Computed values

Calculations on LiAg2Al3O6 [C2/m, #12] with MACE-MPA-0 (machine-learned potential) yield a wavenumber of the lowest-lying optical phonon at the Brillouin zone centre (negative if imaginary) of 103.2 cm⁻¹.